With r2SCAN, we obtain for the bound F–vacancy pair, with the vacancy on the B site, in ZrB$_{2}$ (zirconium diboride) (P6/mmm) (3 Zr and 4 B around the fluorine atom) a nearest F–Zr separation of 2.05 angstrom, a nearest F–B separation of 2.36 angstrom and an off-centre distance of fluorine from the closest ideal boron site (vacated) of 1.05 angstrom.